When O_i in RbLaO(CO3) (#187) is calculated with r2SCAN meta-GGA (remark: in a cell of 21 atoms), the binding energy of one added O atom is 0.32 eV and the volume that one added O atom takes up is 3.5 Å³. When Ba2CdZnTe4 (#121) is calculated with r2SCAN+rVV10, the net magnetic moment is 0.00 μB/atom. We ran r2SCAN meta-GGA on CaLaAlO4 (#107) and found that its bulk modulus is 169 GPa. We ran r2SCAN meta-GGA on Heusler Co2TaAl (ISPIN = 1) and found that its density is 10.62 g/cm³, its cohesive energy is 5.58 eV/atom and its states at Fermi level is 1.184 per eV per atom. When KCo3O6 (#25) is calculated with r2SCAN meta-GGA, the shear modulus is 30 GPa and the Young's modulus is 78 GPa. When CdZnGe2O6 (R-3) is calculated with r2SCAN meta-GGA, the net magnetic moment is 0.00 μB/atom. We ran r2SCAN meta-GGA on Rb2Ti2O5 (Cmce) and found that its density is 2.97 g/cm³, its energy above competing phases is 48 meV/atom and its cohesive energy is 5.64 eV/atom. When GdIn11Ge6Te35Se (P1) is calculated with r2SCAN+rVV10 (remark: the magnetic order is undecided), the largest atomic moment is 6.98 μB, the magnetisation is 0.04 T and the lead of parallel spins over the best other order is 0.0 meV per magnetic atom. When BiSbTe (Pnma) is calculated with r2SCAN+rVV10, the density is 7.67 g/cm³, the energy above competing phases is 64 meV/atom and the cohesive energy is 2.70 eV/atom. We ran r2SCAN meta-GGA on the (011) surface of Sr8InSn7O24 (P-1) and found that its surface energy is 1.36 J/m2. When ScHf11N12S6 (#157) is calculated with r2SCAN meta-GGA, the volume is 14.2 Å³/atom. When InMo3SeS2 (#6) is calculated with r2SCAN+rVV10, the volume is 20.7 Å³/atom.